rev-vdW-DF2 gives the band of the Si-O stretch of OH bonded to Si (the lower in wavenumber of 2 such; 2 modes per cell) at the reacting site after the step O-H* + SiMe3(OMe) → O-SiMe2(OMe)* + CH4 on amorphous SiO2 with a surface OH density of 4.1 nm⁻² (computational cell 1.5 nm² in area) (remark: not checked against measurements; one small patch, and a learned potential made the glass; the product may have lower forms) an infrared intensity per cell for polarization perpendicular to the surface of 27 km/mol.